Calculated properties

GGA-PBEsol run on a-Ni54Al36N10, MQ structure, ferromagnetic initial magnetization (remark: a learned potential made the glass) finished: typical dNN(N–N) = 2.85 angstrom, typical distance from N to its nearest Al neighbor = 1.89 angstrom, typical distance from N to its nearest Ni neighbor = 1.97 angstrom, typical dNN(Al–Al) = 2.74 angstrom, typical distance from Al to its nearest Ni neighbor = 2.36 angstrom, typical dNN(Ni–Ni) = 2.40 angstrom